We ran DFT-r2SCAN on Pb3I2Br4 (P-3m1) and found that its electronic dielectric constant is 4.85.
We ran DFT-r2SCAN on ZnSc2O4 spinel and found that its electronic dielectric constant is 4.15, its lowest Γ-point optical vibrational wavenumber is 117 cm⁻¹ and its highest phonon frequency at Γ with the non-analytical term correction is 673 cm⁻¹.
When spinel MgSc2Se4 (Fd-3m) is calculated with DFT-r2SCAN, the electronic dielectric constant is 6.64.
When the lead tantalum oxide Pb5Ta4O15 (C2) is calculated with DFT-HSE06, the electronic dielectric constant is 5.25, the lowest Γ-point optical vibrational wavenumber is 21 cm⁻¹ and the highest phonon frequency at Γ with the non-analytical term correction is 889 cm⁻¹.
When LaSeF (P63/mmc) is calculated with DFT-r2SCAN, the electronic dielectric constant is 5.78, the lowest Γ-point optical vibrational wavenumber is 78 cm⁻¹ and the highest phonon frequency at Γ with the non-analytical term correction is 365 cm⁻¹.
When the lithium copper zirconium sulfide LiCuZrS3 (Cmcm) is calculated with DFT-r2SCAN, the electronic dielectric constant is 8.77.
When the copper scandium oxide CuScO2 (R-3m) is calculated with DFT-HSE06, the electronic dielectric constant is 4.82, the lowest Γ-point optical vibrational wavenumber is -88 cm⁻¹ and the highest phonon frequency at Γ with the non-analytical term correction is 634 cm⁻¹.
We ran DFT-r2SCAN on the lithium lanthanum cadmium antimonide LiLaCdSb2 (P3m1) and found that its electronic dielectric constant is 13.83, its lowest Γ-point optical vibrational wavenumber is 61 cm⁻¹ and its highest phonon frequency at Γ with the non-analytical term correction is 284 cm⁻¹.
When the lanthanum aluminum sulfide La3AlS6 (Pnn2) is calculated with DFT-r2SCAN, the electronic dielectric constant is 6.65, the lowest Γ-point optical vibrational wavenumber is 45 cm⁻¹, the highest phonon frequency at Γ with the non-analytical term correction is 473 cm⁻¹ and the average frequency of the IR-active modes is 138 cm⁻¹.
We ran DFT-r2SCAN on the cesium copper iodide CsCu2I3 (Cmcm) and found that its electronic dielectric constant is 3.99, its lowest Γ-point optical vibrational wavenumber is -30 cm⁻¹ and its highest phonon frequency at Γ with the non-analytical term correction is 151 cm⁻¹.
We ran DFT-r2SCAN on the thallium actinium tin chloride TlAcSnCl6 (P3) and found that its electronic dielectric constant is 4.09.
When the sodium titanium molybdenum oxide Na2TiMoO6 (R3) is calculated with DFT-HSE06, the electronic dielectric constant is 3.75, the lowest Γ-point optical vibrational wavenumber is 168 cm⁻¹ and the highest phonon frequency at Γ with the non-analytical term correction is 874 cm⁻¹.
We ran DFT-r2SCAN on the scandium aluminum oxide ScAlO3 (C2/m) and found that its electronic dielectric constant is 3.51, its lowest Γ-point optical vibrational wavenumber is 116 cm⁻¹, its highest phonon frequency at Γ with the non-analytical term correction is 915 cm⁻¹ and its average frequency of the IR-active modes is 345 cm⁻¹.
When NbCO4 (Cmm2) is calculated with DFT-PBE, the electronic dielectric constant is 3.84, the lowest Γ-point optical vibrational wavenumber is 91 cm⁻¹, the highest phonon frequency at Γ with the non-analytical term correction is 1740 cm⁻¹, the combined spectral width of the hyperbolic regions is 689 cm⁻¹ and the lowest polar phonon frequency is 91 cm⁻¹.
When BiCl2F (Pnma) is calculated with DFT-r2SCAN, the electronic dielectric constant is 4.64.
We ran DFT-r2SCAN on K2OSeCl4 (P4mm) and found that its electronic dielectric constant is 2.88, its lowest Γ-point optical vibrational wavenumber is 57 cm⁻¹ and its highest phonon frequency at Γ with the non-analytical term correction is 956 cm⁻¹.
When huttonite (ThSiO4) is calculated with DFT-r2SCAN, the electronic dielectric constant is 3.79, the lowest Γ-point optical vibrational wavenumber is 79 cm⁻¹ and the highest phonon frequency at Γ with the non-analytical term correction is 1057 cm⁻¹.
When Ba2B3S6F (P-6c2) is calculated with DFT-HSE06, the electronic dielectric constant is 3.28, the lowest Γ-point optical vibrational wavenumber is -56 cm⁻¹ and the highest phonon frequency at Γ with the non-analytical term correction is 970 cm⁻¹.
We ran HSE06+D3 on stibioclaudetite (SbAsO3) (P21/c) and found that its electronic dielectric constant is 4.11, its lowest Γ-point optical vibrational wavenumber is 29 cm⁻¹, its highest phonon frequency at Γ with the non-analytical term correction is 843 cm⁻¹ and its in-plane birefringence is 0.194.
When TlAlS2 (C2/c) is calculated with DFT-r2SCAN, the electronic dielectric constant is 5.70.
We ran DFT-r2SCAN on BeSn(PO4)2 (P-4) and found that its electronic dielectric constant is 2.59.
We ran DFT-r2SCAN on AlAsO4 (I41md) and found that its electronic dielectric constant is 3.88, its lowest Γ-point optical vibrational wavenumber is 177 cm⁻¹, its highest phonon frequency at Γ with the non-analytical term correction is 869 cm⁻¹ and its average frequency of the IR-active modes is 328 cm⁻¹.
We ran DFT-r2SCAN on Ba(N3)Cl (P21/m) and found that its electronic dielectric constant is 3.08, its lowest Γ-point optical vibrational wavenumber is 63 cm⁻¹, its highest phonon frequency at Γ with the non-analytical term correction is 2209 cm⁻¹ and its average frequency of the IR-active modes is 132 cm⁻¹.
When YP2O6F (Cmcm) is calculated with DFT-r2SCAN, the electronic dielectric constant is 2.60, the lowest Γ-point optical vibrational wavenumber is -21 cm⁻¹ and the highest phonon frequency at Γ with the non-analytical term correction is 1322 cm⁻¹.
We ran DFT-r2SCAN on the sodium vanadium oxide Na3VO4 (Pmn21) and found that its electronic dielectric constant is 2.55, its wavenumber of the softest optical phonon is 90 cm⁻¹, its highest phonon frequency at Γ with the non-analytical term correction is 904 cm⁻¹ and its Pekar factor 1/ε_∞ − 1/ε_0 is 0.191.
When AgC4N3 (P-1) is calculated with DFT-r2SCAN, the electronic dielectric constant is 3.40.
When the strontium gold antimonide Sr2AuSb (Fm-3m) is calculated with DFT-HSE06, the electronic dielectric constant is 18.09, the lowest Γ-point optical vibrational wavenumber is 45 cm⁻¹ and the highest phonon frequency at Γ with the non-analytical term correction is 139 cm⁻¹.
When NaTaO3 (R3c) is calculated with DFT-r2SCAN, the electronic dielectric constant is 4.61, the lowest Γ-point optical vibrational wavenumber is 77 cm⁻¹, the highest phonon frequency at Γ with the non-analytical term correction is 953 cm⁻¹ and the average frequency of the IR-active modes is 107 cm⁻¹.
When rhombohedral CsPbF3 is calculated with DFT-r2SCAN, the electronic dielectric constant is 2.79, the lowest Γ-point optical vibrational wavenumber is 59 cm⁻¹ and the highest phonon frequency at Γ with the non-analytical term correction is 410 cm⁻¹.
When the indium aluminum telluride InAlTe3 (Cc) is calculated with DFT-r2SCAN, the electronic dielectric constant is 8.02, the lowest Γ-point optical vibrational wavenumber is 35 cm⁻¹ and the highest phonon frequency at Γ with the non-analytical term correction is 344 cm⁻¹.
We ran DFT-r2SCAN on Ca2ScP2F (P-3m1) and found that its electronic dielectric constant is 8.35, its lowest Γ-point optical vibrational wavenumber is 35 cm⁻¹, its highest phonon frequency at Γ with the non-analytical term correction is 377 cm⁻¹ and its lowest polar phonon frequency is 35 cm⁻¹.
We ran DFT-r2SCAN on K2Lu2HfO6 (C2/m) and found that its electronic dielectric constant is 3.27.